{"compound": "cubic Y2O3", "space_group": "Ia-3", "system": "germanium-vacancy pair (GeY–VY), charge -1, spin 1/2, on the Y site with 6 O at a mean 2.28 Å and the Y site with 6 O at a mean 2.28 Å, about C1 symmetry, nucleus: O with 1 Ge at 1.81 Å and 3 Y at 2.42 to 2.50 Å, 2.89 Å from the atom with the most spin", "method": "HSE", "remark": "this charge is never the stable one", "¹⁷O isotropic hyperfine coupling constant [MHz]": -2.12, "A_dip(¹⁷O) (A∥ = A_iso + 2A_dip) [MHz]": -3.56, "¹⁷O quadrupole coupling constant [MHz]": -5.12, "EFG asymmetry parameter η": 0.04, "integrated spin magnetization in the atom's Voronoi volume [electrons]": 0.017, "PAW-sphere p spin population of the atom [electrons]": 0.016}
{"compound": "amorphous In-Zn mixed oxide with a molar In-to-Zn ratio of 1:5", "system": "Zn atom (bonded to 4 O; 3.12 Å from the defect) at interstitial H (charge -1; as a hydroxyl; nearest metals Zn at 2.4 Å, Zn at 2.4 Å, Zn at 2.5 Å, Zn at 2.6 Å and Zn at 2.6 Å)", "method": "r²SCAN", "remark": "not checked against measurements; a learned potential made the glass; it may ionize in a larger cell; metals trap two of the electrons, and in HSE06 such forms are almost never as stable as charge +1; includes a lasting rearrangement of the glass; without the cell's charged background, about 0.2 eV higher per unit of positive charge; with the core hole its sign may differ", "Zn 1s binding energy shift without final-state effects, relative to the Zn average in the defect-free film [eV]": 0.27, "initial-state Zn 1s core-level binding energy shift relative to the same atom in the defect-free structure [eV]": 0.09}
{"compound": "C interstitial near the nitrided SiO2/4H-SiC interface on the polar faces", "system": "0.6 Å into the amorphous SiO2 from interface 2, the C face, (000-1), of 4H-SiC against nitrided SiO2, bonded to 1 C + 3 Si at charge +2, bonded to 1 C + 2 Si at charge -4, Fermi level at the VBM of 4H-SiC, against graphite", "method": "r²SCAN", "remark": "one site in one model; includes a wider rearrangement of the stack; its rebonding leaves an atom further out short of a bond; the defect moves or rebonds away from this site; not checked against measurements", "ΔH_f (q = -2) [eV]": 7.86}
{"compound": "amorphous In-Ga-Zn-O (In:Ga:Zn = 3:1:1)", "system": "O atom (neighbours Zn at 1.86 Å (which has 3 O), Zn at 1.93 Å (4 O), Zn at 1.94 Å (4 O); 3.38 Å from the defect) at an O vacancy with one H 3.9 Å away (charge -1; as H on metal; the missing O was bonded to 2 In and 1 Zn; the metals nearest to the vacant site are Ga at 1.1 Å, Zn at 1.8 Å, Zn at 2.0 Å, In at 3.3 Å and Zn at 3.4 Å)", "method": "LAK ΔSCF on r²SCAN geometries", "remark": "not checked against measurements; a learned potential made the glass; it may ionize in a larger cell; metals trap two of the electrons, and in HSE06 such forms are almost never as stable as charge +1; without the cell's charged background, about 0.2 eV higher per unit of positive charge", "O 1s BE shift vs. mean O BE of the defect-free film [eV]": -0.60}
{"compound": "aqueous conversion of [Cu(C4H5NO4)(H2O)2] (square pyramidal, doublet, ligand bound by 1 amine N and 2 carboxyl O) to [Cu(C4H5NO4)(H2O)4] (octahedral, doublet, ligand bound by 1 amine N and 1 carboxyl O)", "system": "balanced by liquid water; ligand, in any protonation state: L-aspartate", "method": "r²SCAN-D4/SMD//B3LYP-D4 with no outer waters", "remark": "not checked against measurements", "change in standard Gibbs free energy at 25 °C [kJ mol⁻¹]": -0.9}
{"compound": "c-In2O3", "system": "substitutional tellurium impurity at the oxygen site (TeO), net spin moment: 0 μB for charge +4, 1 μB for charge +3", "method": "HSE", "remark": "it has rearranged away from the named sites; one charge is never the lowest (negative U); the host also self-traps holes; such energies were too low in their lab check", "vertical emission energy for radiative capture of a hole by the defect in charge state +3 [eV]": 0.80}
{"compound": "gas-phase reaction SnH2(CH3)2 + H2 → SnH3(CH3) + CH4", "method": "transition-state theory with Eckart tunneling on CCSD(T)//ωB97X-D3(BJ)", "remark": "the same calculation in ωB97M-V missed its lab check on rates; its basis overbinds saddles with such heavy atoms, so the barrier is probably too low", "log10(k_∞/cm³ molecule⁻¹ s⁻¹) at 100 °C": -49.6, "log10(k_∞/cm³ molecule⁻¹ s⁻¹) at 200 °C": -42.7, "log10(k_∞/cm³ molecule⁻¹ s⁻¹) at 300 °C": -37.5, "log10(k_∞/cm³ molecule⁻¹ s⁻¹) at 400 °C": -33.7}
{"compound": "the reaction CHCHCHCCHCH* → CHCHCCHCHC* + H* on Rh(100)", "method": "RPBE//rev-vdW-DF2", "E_a from the adsorbed reactant [eV]": 0.66}
{"compound": "Al", "space_group": "Fm-3m", "system": "F atom adsorption on the (111) surface, unreconstructed (332) vicinal face with 13.1 Å terraces, close-packed B ledges (triangular microfacets) decorated with one fluorine atom per 8.5 Å, each attached to 2 Al of the ledge's top edge", "method": "GGA-PBEsol", "height relative to the unrelaxed step edge [angstrom]": 0.96, "lateral position relative to the bulk-terminated step edge (lower-terrace side positive) [angstrom]": 0.55, "closest F-Al contact [angstrom]": 1.91}
{"compound": "a single Ta adatom on monolayer WSe2 under 1.5% of biaxial tension", "method": "HSE06+D3(BJ)//r²SCAN+rVV10", "remark": "the same calculation in r2SCAN+rVV10 missed its lab check on metal adatoms; the adatom is metastable, as it's lower once it enters or rearranges the surface", "ΔE_ads from the free atom (negative = exothermic) [eV]": -2.051}
{"compound": "amorphous Si3N4 with 4.3 NH2 and 4.3 NH per nm²", "system": "etch step (*N)SiF3 + HF(g) → *NH + SiF4(g) (HF breaking the last Si-N back bond, with a neighbouring group of the surface as the proton's relay; once the site has reacted with 2 HF), at the Si that starts bonded to F at 1.58, F at 1.58, F at 1.58 and N at 1.67 Å, whose 1.67 Å bond breaks, 1.16 nm² cell", "method": "transition-state theory on rev-vdW-DF2//r²SCAN+rVV10", "remark": "r2SCAN+rVV10 missed its lab check on barriers; a higher saddle may lie on the way; its edge-sharing tetrahedra may be unusually reactive; one patch of a glass that a learned potential made; one site of one small amorphous model; the surface is metastable, as it has a lower form", "log10(r/s⁻¹) for barrier crossing per vacant site from the gas at 1 Torr and 250 °C": -11.8, "log10(r/s⁻¹) for barrier crossing per vacant site from the gas at 1 Torr and 600 °C": -6.0, "lg k, k in s⁻¹, from an intermediate at 25 °C": -25.8, "lg k, k in s⁻¹, from an intermediate at 250 °C": -9.1, "lg k, k in s⁻¹, from an intermediate at 600 °C": -0.2}
{"compound": "capacitor stack at 0 V (film: wurtzite Ga0.67Sc0.33N (0001), both electrodes: Hf (0001))", "system": "thickness: 8 cation planes, alloy ordering: zigzag chains of the minority cation, electrodes: hcp Hf strained to the film, domain state: single", "method": "PBEsol with a finer k-mesh on r²SCAN+rVV10 geometries", "remark": "the same calculation in r2SCAN+rVV10 missed its lab check; an interface reacted; rough, as the potential in the film isn't linear; includes any change in the interface's bonding", "change in electron Schottky barrier height on polarization reversal (P away from minus toward the electrode) [eV]": -0.37}
{"compound": "reactant complex of the gas-phase abstraction Rh(EtCp)(cod) + H → Rh(cyclo[CH2CH2CHCHCH2CHCHCH])(EtCp) + H2", "system": "doublet; cod: 1,5-cyclooctadiene", "method": "PBE0-D3(BJ)//ωB97X-D3(BJ)", "remark": "not checked against measurements", "H − H(separated reactants) at 298 K [kJ mol⁻¹]": -1.0}
{"compound": "Ge-doped AlP (F-43m, 7.6×10²⁰ cm⁻³, 3.12% of Al sites substituted)", "system": "neutral dopants on a regular lattice, r2SCAN cell of the dopant-free crystal, SOC off", "method": "LAK on r²SCAN geometries", "remark": "not checked against measurements; one dopant per cell can't show mixed charge states; dopant states pin the Fermi level, so the carrier count is an estimate", "n/N_D": 0.24}
{"compound": "transformation of S(O)2(OH)(OOH) plus Ge(OH)3(SiH3) into H2SO4 plus Ge(OH)3(OSiH3) under aqueous conditions", "system": "1 M undissociated species in pure water, implicit solvent only", "method": "LC-ωPBE-D3(BJ)/SMD//B3LYP-D4", "remark": "checked against only a few measurements", "G(products) − G(reactants) at 25 °C [kJ mol⁻¹]": -467.0}
{"compound": "an extra Sn atom in amorphous Ta50C25N25", "system": "relaxed from the largest voids, mean over sites", "method": "RPBE on r²SCAN geometries", "remark": "the same calculation in r2SCAN missed its lab check; a learned potential made the glass; other atoms move most in some hops; a lower path may be missing; an estimate, as the glass settled further at some sites; the glass settled further at some sites; single hops understate the barrier to diffusion", "saddle-point energy of the lowest-barrier hop relative to bulk Sn [eV]": 4.02}
{"compound": "the reaction Al(CH3CH(CH2)CH3)3(g) + 1/4 [CuCl]4(g) → Cu(s) + Al(CH3CH(CH2)CH3)2Cl(g) + CH3C(CH2)CH3(g) + 1/2 H2(g)", "method": "RPBE//rev-vdW-DF2", "remark": "this method missed its lab check, putting depositions too far uphill", "electronic energy change of the reaction, ΔE [eV]": -0.65, "free energy of reaction, ΔG_r, at 200 °C and a partial pressure of 1 bar for each gas [eV]": -1.67, "free energy of reaction, ΔG_r, at 300 °C and a partial pressure of 1 bar for each gas [eV]": -1.85, "free energy of reaction, ΔG_r, at 400 °C and a partial pressure of 1 bar for each gas [eV]": -2.04}
{"compound": "amorphous In-Ga-Zn-O (In:Ga:Zn = 2:1:3)", "system": "Zn atom (bonded to 4 O at 1.93 to 2.10 Å), quenched structure 3, no defects", "method": "r²SCAN", "remark": "such values missed their lab check; a learned potential made the glass", "⁶⁷Zn quadrupolar coupling constant C_Q [MHz]": 18.2, "EFG asymmetry parameter η": 0.10}
{"compound": "Al0.67Sc0.33N:Hf,C (layered hexagonal, planarity enforced, Hf = 2.08% of cations, C = 2.08% of anions)", "system": "σ = 0, single SQS configuration, Al31Sc16HfCN47", "method": "HSE06 on r²SCAN+rVV10 geometries", "remark": "this method missed its lab check", "calculated electronic band gap (counting any defect levels) [eV]": 2.37}
{"compound": "otherwise clean GaSb(110) surface", "system": "reaction Al(CH3)2* → AlCH3* + CH3* (decomposition of an adsorbed fragment; the group's CH3 moves to a surface Ga atom that is bonded to its site, and its Al atom bonds to a surface Ga atom that is bonded to its site) at two bonded surface atoms (Ga-CH3 and Sb-Al(CH3)2), lateral cell area of 1.58 nm²", "method": "r²SCAN+rVV10", "remark": "the surface rearranged as it relaxed", "new C-Ga bond length in the product [angstrom]": 1.99, "Al-Ga distance in the product between the atoms that were meant to bond [Å]": 2.92}
{"compound": "reaction Ru(Me-amd)2(CO)2* → Ru(CH3NC(CH3)NCH2)(Me-amd)(CO)2* + H* on Ru(10-15) precovered with 5.9 NH per nm²", "system": "1.69 nm² cell, Me-amd: N,N'-dimethylacetamidinate", "method": "rev-vdW-DF2", "remark": "the layer rearranges into a higher form than its reference, and a lower one may exist; the search may have missed a lower arrangement of the layer", "d_TS(C-H), breaking bond [angstrom]": 1.49, "imaginary frequency of the transition state (magnitude, rigid slab) [cm-1]": 913, "net QTAIM charge on the adsorbate in the transition state [e]": -1.28, "zero-point energy correction to the forward activation energy [eV]": -0.15}
{"compound": "clean W(100)", "system": "one impact of a neutral 25 eV He atom, at normal incidence, lateral offsets 1.16 Å and 1.63 Å from two W atoms at the top, surface at 0 K, at F_max on the projectile", "method": "r²SCAN molecular dynamics", "remark": "one trajectory, not a mean", "force acting on the projectile [eV/Å]": 82.2, "distance between the projectile and the nearest W atom [angstrom]": 1.04, "projectile depth below the topmost host atom (negative if above) [angstrom]": 4.32, "instantaneous projectile kinetic energy [eV]": 0.74}
{"compound": "amorphous In-Zn mixed oxide with a molar In-to-Zn ratio of 2:1", "system": "O atom (bonded to 2 In and 2 Zn; 2.77 Å from the defect) at an O vacancy holding one H (charge +1; as H on metal; the missing O was bonded to 3 In and 1 Zn; nearest metals In at 2.1 Å, In at 2.2 Å, In at 2.5 Å, Zn at 2.7 Å and In at 3.6 Å)", "method": "HSE06 on r²SCAN geometries", "remark": "such values missed their lab check; a learned potential made the glass; includes a lasting rearrangement of the glass", "¹⁷O quadrupolar coupling constant C_Q [MHz]": 2.53}
{"compound": "m-HfO2", "system": "calcium-nitrogen pair (CaHf–NO), lowest-energy configuration for each charge state", "method": "r²SCAN", "remark": "not checked against measurements", "V_rel (q = 0) [Å^3]": 7.0}
{"compound": "AuAl2", "space_group": "Fm-3m", "system": "one S atom captured by the Al monovacancy", "method": "r²SCAN+rVV10 on rescaled r²SCAN geometries", "remark": "not checked against measurements; the lowest interstitial has a host atom off its site, which may take a high barrier to reach; in the undisturbed crystal it would dissolve less, bind to vacancies more strongly and perhaps move faster", "log₁₀ c_v for 50% S trapping at 100 °C (c_v in vacancies per host atom)": -27.8, "log₁₀ c_v for 50% S trapping at 400 °C (c_v in vacancies per host atom)": -15.4, "log₁₀ c_v for 50% S trapping at 800 °C (c_v in vacancies per host atom)": -9.7}
{"compound": "Ni(CO)4 adsorbed on Ni/Si-terminated NiSi(111) precovered with 3.5 CH3 per nm²", "system": "1.16 nm² cell", "method": "rev-vdW-DF2", "d_Ni–C of the adsorbed species [angstrom]": 1.81, "d_C–O of the adsorbed species [angstrom]": 1.15}
{"compound": "polar Pca2₁ phase of HfO2 with 6.25 cat.% Y and 6.25 cat.% Ta", "system": "film orientation (001), biaxial strain 0%, one Hf28Y2Ta2O64 SQS, switching path: uniform, polar ↔ spacer layer swap", "method": "DFT-LDA", "remark": "the same calculation in r2SCAN+rVV10 missed its lab check; real films switch at far lower fields", "E_c (intrinsic, max. path slope, forward) [MV/cm]": 15.4, "theoretical intrinsic coercivity from the steepest slope of the polarization-reversal path, backward [MV/cm]": 15.6}
{"compound": "protolysis WOCl4 + HN(CH3)2 → WO(N(CH3)2)Cl3 + HCl (gas phase)", "method": "PW6B95-D3(BJ)//ωB97X-D3(BJ)", "remark": "the same calculation in ωB97M-V missed its lab check on activation energies", "Δ‡H at 298 K (singlet PES, referenced to separated reactants) [kJ mol⁻¹]": 26.2}
{"compound": "AlN", "system": "yttrium-nitrogen pair (Y_Al–N_i), charge +2, spin 1/2, about C1 symmetry, nucleus: Al with 4 N at 1.82 to 1.96 Å, 2.79 Å from the atom with the most spin", "method": "r²SCAN on HSE06 geometries", "e²qQ/h of ²⁷Al [MHz]": 18.3, "integrated spin magnetization in the atom's Voronoi volume [electrons]": 0.028}
{"compound": "antipolar orthorhombic (Pbca) ZrO2 with Sr on 3.12% of the cation sites, compensating vacancies on 1.56% of the O sites and uncompensated vacancies on 3.12% of the O sites", "system": "stress-free, one quasi-random Zr31SrO61 cell", "method": "r²SCAN", "remark": "not checked against measurements", "energy above the polar orthorhombic phase (Pca2_1) [meV per formula unit]": -8.5}
{"compound": "GaN(0001) with 75% OH and 25% H2O on the top-layer Ga sites", "system": "O atom (in C5HF6O2, which has no bond to the surface; bonded to C; accepting 2 H bonds from O; one of 2 alike) of reacted hexafluoroacetylacetone (enol) (split into C5HF6O2 (with no bond to the surface) and H (on O)), adsorbed at an areal density of 0.95/nm²", "method": "r²SCAN on r²SCAN+rVV10 geometries", "remark": "the slab has an unscreened polarization field; the surface is metastable, as it has a lower form; other products may be lower", "O Bader charge (ground state) [e]": -1.18, "Bader charge of O with the core hole (hole charge included) [e]": -0.72, "Bader electrons gained by the adsorbate upon core-hole creation (overestimates the charge transfer)": 0.11, "spread of initial-state O 1s binding-energy shifts over like sites (maximum minus minimum) [eV]": 0.14}
{"compound": "a 5-atom Co cluster on bare monoclinic WO3(001)", "system": "unreacted with the surface", "method": "r²SCAN+rVV10", "remark": "this method missed its lab check; an atom lies within the surface; the flat form isn't level", "E(heaped or upright) − E(flat-lying) [eV]": -0.14}